| Compound | Symmetry | Case | Method | Remark | Result |
|---|---|---|---|---|---|
| Mg2ScTi3S8 | R-3m | N incorporated on the S sublattice (N_S) (next to 1 Mg and 3 Ti), site fraction 1/16 | DFT (PBEsol) | doubtful: the average over energy may be far from the value at the Fermi level itself, and can even change the other way | average DOS within approximately ±0.4 eV of the Fermi level 0.577 states/eV per atom |
| Hf2TaIr5 | Pbam | - | HSE06 hybrid DFT | doubtful: it includes the strain energy of another functional's geometry | ΔHf -0.96 eV atom⁻¹ |